SiSn (P$\bar{4}$m2)
functional: PBEsol
Debye temperature from elastic constants: 303.8 K

Ca$_{2}$BiTaO$_{6}$ (C2/m)
functional: MACE-MPA-0 (machine-learned potential)
Debye temperature from elastic constants: 385.7 K

Rh5Cu3 (Cmmm)
functional: HSE06
Debye temperature from elastic constants: 395.1 K

HfIrAg (Cmcm)
functional: r2SCAN
Debye temperature from elastic constants: 246.5 K

VFe$_{3}$ (Pm$\bar{3}$m)
functional: PBEsol
remark: doubtful
Debye temperature from elastic constants: 536.8 K

Sr$_{2}$LuBiO$_{6}$ (C2/m)
functional: r2SCAN
Debye temperature from elastic constants: 407.4 K

LaTlS2 (R-3m)
functional: optB88-vdW
Debye temperature from elastic constants: 215.5 K

PdCu (Pmmn), using the PdAg cell parameters
functional: r2SCAN
Debye temperature from elastic constants: 207.6 K

Cu$_{3}$Ag (Pmm2)
functional: PBEsol
Debye temperature from elastic constants: 308.7 K

U2Hf (P6/mmm)
functional: LDA+SOC
Debye temperature from elastic constants: 292.1 K

Hf$_{4}$C$_{3}$S (Cmmm)
functional: PBEsol
Debye temperature from elastic constants: 498.1 K

W$_{2}$Ru$_{5}$Ni (Amm2)
functional: PBEsol
Debye temperature from elastic constants: 485.2 K